DFT results

Task: estimate the HSE06 hybrid DFT result for Sn on In's site in InAlP2 in P-4m2 (remark: a lower state may be missing; a further charge may be stable; this method missed its lab check).
Answer: most positive stable charge state 1 e

Task: estimate the DD-RSH-CAM result for interstitial Cr in Si2CN4 in Aea2 (remark: a lower state may be missing; a charge may not be stable; a further charge may be stable; the carriers may be the host's own; this method missed its lab check).
Answer: most positive stable charge state 3 e

Task: estimate the r²SCAN with HSE06 band edges result for Er on Zn's site in MgZn7Se8 in F-43m (an ordered alloy, on the 4b site with 4 Se neighbours at a mean 2.47 Å) (remark: this method missed its lab check).
Answer: most positive stable charge state 1 e and lowest value of q among the stable charge states 0.00 e

Q: What does r²SCAN with HSE06 band edges give for a Pt-for-Ge substitution in alpha-quartz GeO2 (remark: the carriers may be the host's own; a charge may not be stable)?
A: The most positive stable charge state is 3 e.